First-principles data

formula; space group; method; shear modulus [GPa]; Young's modulus [GPa]
tetragonal AgReO4; #88; r²SCAN+rVV10; 16; 44
D022 TaAl3; I4/mmm; r²SCAN; 115; 272
orthorhombic RaAg2GeO4; #23; r²SCAN; 28; 74
trigonal TlPb2; #164; GGA-PBEsol; 11; 29
rhombohedral Cu4Ni3MoO8; #166; r²SCAN; 43; 118
Sc2ZrN3; P63/mmc; r²SCAN; 164; 397
orthorhombic SrSbO2Br; #63; r²SCAN; 27; 68
tetragonal IrPd2Ag; #123; r²SCAN; 74; 195
tetragonal Zn4Ge3Se10; #122; r²SCAN+rVV10; 25; 63
chalcopyrite ZnSnN2; -; r²SCAN; 69; 179
rhombohedral Ni13O14; #148; r²SCAN; 92; 240
tetradymite-type Sb2Te2Se; #166; r²SCAN+rVV10; 20; 49